Calculated properties

trigonal barium magnesium phosphide (BaMg2P2) (P-3m1), (11-20) surface, film 6.6 angstroms in thickness
functional: PBE0@PBE
calculated E_g^dir: 2.491 eV

Sn2S3Te (P3m1), Bi substituting for Te, 1 in 4
functional: PBE+D3(BJ)
substitution energy: 0.05 eV

Al2CTe, film with its surfaces parallel to the (11-20) planes, ~7 Å thick, indexed on the ordered crystal's axes, outermost Te replaced by S
functional: DFT-LDA
electron affinity: 4.13 eV

orthorhombic lead tin oxide (PbSnO3) (Cmcm), (110) surface, film 6.2 angstroms in thickness
functional: r2SCAN meta-GGA
electron affinity: 3.42 eV

orthorhombic Ti-Ta-W compound TiTaW2 (010) surface (Cmm2), film 9.0 angstroms in thickness
functional: DFT-LDA
mean nearest-neighbor separation: 2.680 Å
slab thickness between the outermost nuclei: 6.763 Å
minimum distance between any two atoms: 2.655 Å

monoclinic hafnium titanium tantalum silicide (HfTi2TaSi8) (Pm), vanadium substitutional on Ti (site 2 of 2), on 1 of 4 sublattice sites
functional: DFT (PBEsol)
DOS near E_F (about ±0.4 eV): 0.413 states/eV per atom

orthorhombic Ru-Pt compound Ru2Pt (001) surface (Immm), film 12.2 angstroms in thickness
functional: PET-MAD-S 1.6 (machine-learned potential)
surface formation energy: 3.21 J/m2

WVO4 (Cmmm)
functional: PET-OMAD-S (machine-learned potential)
remark: without LO-TO splitting
top zone-centre optical mode: 704 cm⁻¹

hexagonal niobium titanium sulfide (NbTiS4) (P-6m2), neutral vacant Nb site, pure-element reservoirs, 24-atom supercell
functional: r²SCAN+D3(BJ)
E_f: 6.19 eV

triclinic In12P6As3Bi2Sb (P1)
functional: r2SCAN meta-GGA
remark: doubtful: it includes the strain energy of another functional's geometry
formation energy: -0.26 eV atom⁻¹

rhombohedral cobalt zinc oxide (CoZnO3) (R-3)
functional: SCAN
highest spin moment of any atom: 0.517 μB

monoclinic Ta-W-Mo compound TaWMo3 (010) surface (Cm), film 8.9 angstroms in thickness
functional: r2SCAN meta-GGA
WF: 4.64 eV

Cu2HfP2 (P-3m1), Te substituting for P, 1 in 12
functional: DFT (PBE)
remark: doubtful: it includes the strain energy of another functional's geometry
substitution energy: 1.53 eV

GaSn (I-4m2), Zn substituting for Sn, 1 in 16
functional: PET-OMAD-S (machine-learned potential)
substitution energy: 0.36 eV

ordered Sb2S1.5Te1.5, isolated sheet
functional: DFT (PBE)
electron affinity: 4.69 eV

Si, neutral Cu interstitial, periodic cell with 32 atoms
functional: PW91
remark: doubtful
total spin moment per cell: 0.225 μB
highest spin moment of any atom: 0.016 μB